When scandium on a lattice site in c-Si (charge +1) is calculated with r²SCAN (remark: such values missed their lab check; one k-point can split like atoms by about 0.3 eV; the frozen core may make Si's shifts 10 to 20% too large), the initial-state Si 2p ΔBE referenced to the defect-free host (1 atom, distance to defect center 2.4 Å, algebraic minimum over 2 nonequivalent sites at that distance) is -0.23 eV, the initial-state ΔE$_{B}$(Si 2p) w.r.t. perfect crystal (avg. of 2 atoms at r = 2.4 Å from defect center, higher-valued of 2 site types at this r) is -0.17 eV, the initial-state shift in Si 2p core-electron binding energy (ΔCEBE) from its perfect-crystal value, for a single atom 2.9 Å from the defect center is 0.83 eV, the initial-state Si 2p core-level shift (CLS) in binding energy vs. pristine bulk, mean over 3 atoms 3.3 Å from the defect centre is 0.59 eV, the initial-state Si 2p core-level shift (CLS) in binding energy vs. pristine bulk, mean over 3 atoms 3.8 Å from the defect centre is 0.54 eV and the initial-state Si 2p core-level shift (CLS) in binding energy vs. pristine bulk, mean over 2 atoms 4.0 Å from the defect centre is 0.13 eV.